Calculated properties

LaRhO3 (space group Pnma) / LAK / a-axis length: 5.824 Å / unit cell dimension b: 8.007 Å / c-axis lattice parameter: 5.602 Å; vs measured: a = 3.94 Å (perovskite, only a listed, on the paper's own axes)